optB88-vdW//r2SCAN+rVV10 predicts that TiBr4 adsorbed on a full inhibitor layer of aniline (bound by aniline → C6H6N* + ½ H2; 4.5 per nm²), less one molecule per cell, on clean (100)-oriented TiN surface (1.78 nm² supercell) (remark: not checked against measurements) has a molecular ΔE_ads (negative for binding) of -0.76 eV.
optB88-vdW//r2SCAN+rVV10 predicts that HfCl4 adsorbed on a full inhibitor layer of butanethiol (bound by BuSH + OH* → C4H9S* + H2O; 3.8 per nm²) on hydroxyl-covered (-111) face of monoclinic-phase HfO2 with 2.3 singly coordinated and 2.3 bridging OH species per nm² (1.31 nm² supercell) (remark: not checked against measurements; it binds more strongly between the inhibitors) has a molecular ΔE_ads (negative for binding) of -1.08 eV.
HSE06-D3(BJ)//r2SCAN+rVV10 gives H2 adsorbed on Si(100)-(2×1), with one H on each dimer atom, carrying the product of Si-H* + Ru(EtCp)(dmpd) → Si-Ru(EtCp)* + Hdmpd (1.18 nm² cell) (remark: not checked against measurements; the reference surface relaxed to a lower form) a molecular ΔE_ads (negative for binding) of -0.29 eV.
rev-vdW-DF2//r2SCAN+rVV10 predicts that MoCl5 adsorbed on a full inhibitor layer of butanethiol (bound by BuSH → C4H9S* + ½ H2; 6.1 per nm²) on bare Co(0001) surface (1.47 nm² supercell) (remark: not checked against measurements; the adsorbed precursor is ionized, so this holds only at about one per cell) has a molecular ΔE_ads (negative for binding) of -1.01 eV.
optB88-vdW//r2SCAN+rVV10 predicts that triisobutylaluminium adsorbed on a full inhibitor layer of butanethiol (bound by BuSH → C4H9S* + ½ H2; 5.7 per nm²) on bare Ru(0001) surface (1.57 nm² supercell) (remark: not checked against measurements) has a molecular ΔE_ads (negative for binding) of -0.98 eV.
optB88-vdW//r2SCAN+rVV10 gives MoOF4 adsorbed on a full inhibitor layer of aniline (bound by aniline → C6H6N* + ½ H2; 2.7 per nm²), less one molecule per cell, on bare W(110) surface (1.48 nm² supercell) (remark: not checked against measurements) a molecular ΔE_ads (negative for binding) of -3.98 eV.
optB88-vdW//r2SCAN+rVV10 gives bis(ethylcyclopentadienyl)ruthenium adsorbed on a full inhibitor layer of butanethiol (bound by BuSH → C4H9S* + ½ H2; 5.0 per nm²), less one molecule per cell, on Mo(110), with half a layer of O in threefold hollows (2×1) (1.82 nm² cell) (remark: not checked against measurements; a better pose may have been missed; the reference layer relaxed to a lower form) a molecular ΔE_ads (negative for binding) of -0.85 eV.
optB88-vdW//r2SCAN+rVV10 gives (cyclopentadienyl)tris(dimethylamido)hafnium adsorbed on a full inhibitor layer of octylphosphonic acid (bound by OctPO3H2 + NH2* → PC8H18O3* + NH3; 4.3 per nm²), less one molecule per cell, on amorphous Si3N4 with 4.3 NH2 and 4.3 NH per nm² (1.16 nm² cell) (remark: not checked against measurements; one patch of a glass that a learned potential made; the reference layer relaxed to a lower form; the slab has a lower form) a molecular ΔE_ads (negative for binding) of -0.97 eV.
optB88-vdW//r2SCAN+rVV10 predicts that HfCl4 adsorbed on a full inhibitor layer of bis(dimethylamino)dimethylsilane (bound by SiMe2(NMe2)2 + H* → SiC4H12N* + C2H7N; 1.4 per nm²), less one molecule per cell, on Cu2O(100) with 5.6 bridging OH/nm² (model of native copper oxide) (1.43 nm² supercell) (remark: not checked against measurements) has a molecular ΔE_ads (negative for binding) of -1.66 eV.
rev-vdW-DF2//r2SCAN+rVV10 gives H2 adsorbed on amorphous WO3 with 4.1 OH per nm² (a model of tungsten's native oxide), carrying the product of O-H* + Mo(MeCp)(CO)2(NO) → O-Mo(CO)2(NO)* + MeCpH (1.46 nm² supercell) (remark: not checked against measurements; includes a rearrangement of the surface; one patch of a glass that a learned potential made; the precursor's own reaction is doubtful) a molecular ΔE_ads (negative for binding) of -0.40 eV.
r2SCAN+rVV10 predicts that HfCl4 adsorbed on a full inhibitor layer of ethanol (bound by EtOH + OH* → C2H5O* + H2O; 3.4 per nm²) on a-MoO3 with 4.1 OH/nm² (Mo native oxide model) (1.46 nm² supercell) (remark: not checked against measurements; one patch of a glass that a learned potential made) has a molecular ΔE_ads (negative for binding) of -1.74 eV.
optB88-vdW//r2SCAN+rVV10 gives tetrakis(dimethylamido)hafnium adsorbed on a full inhibitor layer of bis(dimethylamino)dimethylsilane (bound by SiMe2(NMe2)2 + H* → SiC4H12N* + C2H7N; 1.9 per nm²), less one molecule per cell, on non-crystalline RuO2 skin on Ru(0001) carrying 3.8 OH groups per nm² (native oxide of ruthenium, modelled) (1.57 nm² supercell) (remark: not checked against measurements; its electronic state is in doubt; one patch of a glass that a learned potential made) a molecular ΔE_ads (negative for binding) of -2.13 eV.
rev-vdW-DF2//r2SCAN+rVV10 gives H2 adsorbed on a full inhibitor layer of (dimethylamino)dimethyl(octyl)silane (bound by SiMe2(nOct)(NMe2) + H* → SiC10H23* + C2H7N; 2.8 per nm²) on a-SiO2 (4.1 OH/nm²) (1.45 nm² supercell) (remark: r2SCAN+rVV10 missed its lab check on layers' densities and losses; one patch of a glass that a learned potential made; the reference surface relaxed to a lower form; the slab has a lower form) a molecular ΔE_ads (negative for binding) of -0.01 eV.
optB88-vdW//r2SCAN+rVV10 gives H2 adsorbed on amorphous TiO2 with 4.1 OH per nm², carrying the product of O-H* + MoOCl4 → O-MoOCl3* + HCl (1.46 nm² cell) (remark: not checked against measurements; one patch of a glass that a learned potential made) a molecular ΔE_ads (negative for binding) of -0.08 eV.
rev-vdW-DF2//r2SCAN+rVV10 predicts that MoO2Cl2 adsorbed on a full inhibitor layer of 3-hexyne (bound by hexyne + H* → C6H11*; 2.8 per nm²), less one molecule per cell, on wurtzite-structure (B4) CoO(0001) with 5.7 bridging OH per nm², standing in for the native oxide of cobalt (1.40 nm² supercell) (remark: not checked against measurements; includes a rearrangement of the surface; this method nearly closes the oxide's gap) has a molecular ΔE_ads (negative for binding) of -1.98 eV.
HSE06-D3(BJ)//r2SCAN+rVV10 predicts that MoF6 adsorbed on (0001)-oriented wurtzite ZnO with a hydroxyl-terminated surface carrying 5.6 bridged OH groups/nm² (1.08 nm² supercell) (remark: not checked against measurements; includes a rearrangement of the surface; the polar slab has an unscreened field) has a molecular ΔE_ads (negative for binding) of -3.44 eV.
r2SCAN+rVV10 predicts that tricarbonyl(trimethylenemethane)ruthenium adsorbed on clean CoSi2(111) terminated by a Si-Co-Si trilayer (1.10 nm² supercell) (remark: not checked against measurements; a lower, reacted state exists; includes a rearrangement of the surface; the adsorbed molecule has a nearly broken bond) has a molecular ΔE_ads (negative for binding) of -3.16 eV.
rev-vdW-DF2//r2SCAN+rVV10 gives MoCl5 adsorbed on bare Cu(110) (1.08 nm² cell) (remark: this method missed its lab check on desorption) a molecular ΔE_ads (negative for binding) of -3.84 eV.
ωB97M-V//r2SCAN+rVV10 predicts that bis(ethylcyclopentadienyl)ruthenium adsorbed on Si0.5Ge0.5(100) with Si-OH and Ge-H on every dimer, zigzagging between the two sides of the row (1.22 nm² supercell) (remark: not checked against measurements; one random arrangement of the alloy) has a molecular ΔE_ads (negative for binding) of -1.05 eV.
r2SCAN+rVV10 gives (2,4-dimethylpentadienyl)(ethylcyclopentadienyl)ruthenium adsorbed on hydroxylated monoclinic ZrO2(-111), with 4.5 bridging OH per nm² (1.33 nm² cell) (remark: not checked against measurements) a molecular ΔE_ads (negative for binding) of -1.05 eV.
ωB97M-V//r2SCAN+rVV10 gives bis(ethylcyclopentadienyl)ruthenium adsorbed on a full inhibitor layer of aniline (bound by aniline + OH* → C6H6N* + H2O; 3.3 per nm²), less one molecule per cell, on hexagonal-phase La2O3(0001) hydroxylated to 10.0 OH groups/nm² (1.20 nm² supercell) (remark: not checked against measurements; the slab has a lower form; the surface has many forms, and lower ones may exist) a molecular ΔE_ads (negative for binding) of -1.14 eV.
optB88-vdW//r2SCAN+rVV10 predicts that MoCl5 adsorbed on a full inhibitor layer of (dimethylamino)trimethylsilane (bound by SiMe3(NMe2) → SiC5H14N* + ½ H2; 1.9 per nm²), less one molecule per cell, on bare cubic TaN(100), distorted (1.54 nm² cell) (remark: not checked against measurements; its electronic state is in doubt; the ideal slab's distortion is peculiar to this cell) has a molecular ΔE_ads (negative for binding) of -7.11 eV.
r2SCAN+rVV10 predicts that H2 adsorbed on amorphous Ta2O5 at 4.7 OH per nm² with surface O-MoOCl3* formed via O-H* + MoOCl4 → O-MoOCl3* + HCl (1.27 nm² supercell) (remark: not checked against measurements; one patch of a glass that a learned potential made; the precursor's own reaction is doubtful; the slab has a lower form) has a molecular ΔE_ads (negative for binding) of -0.08 eV.